| compound | symmetry | expt. | functional | result |
|---|---|---|---|---|
| LuAgSSe | I41md | - | PBE | conduction-band effective mass 0.20 m₀ |
| Sr2MnPt2O7 | No. 113 | - | PBE+U | largest local magnetic moment (spin contribution) 4.090 Bohr magnetons |
| SiC | No. 187 | SiC (alpha, P63mc): shear modulus 186 GPa (293 K); SiC (α, P63mc): Young's modulus 390 GPa (ceramic, sintered) | rev-vdW-DF2 | Voigt–Reuss–Hill shear modulus 61.39 GPa; aggregate Young's modulus Y (VRH) 151.3 GPa; elastic modulus C11 521.1 GPa; elastic modulus C12 172.1 GPa; elastic modulus C13 3.30 GPa |
| Ru | Fm-3m | - | WC | density of electronic states g(E) within roughly 0.2 eV on either side of the Fermi level 1.056 states/eV per atom; mean magnitude of the group velocity on the Fermi surface 6.915 10⁵ m/s |